Calculated properties

Crystal, Space group, Functional, Magnetic moment [μB/atom]
orthorhombic Li2HfSe2S, Immm, r²SCAN+rVV10, 0.00
SrCaSn, Pnma, r2SCAN, 0.00
rhombohedral ScAlCO, R-3m, r²SCAN+rVV10, 0.00
orthorhombic TaCu3, Pmmn, r2SCAN, 0.00